Simulation summary

diamond cubic Si (Fd-3m), Ge on Si's site next to N on Si's site, charge 0, spin 1/2, about C3v symmetry, nucleus: Ge with 3 Si at 2.37 Å, part of the defect and with the most spin
functional: PBEsol on HSE06 geometries
remark: sensitive to the k-mesh
net spin on the atom (in its Voronoi cell): 0.363 electrons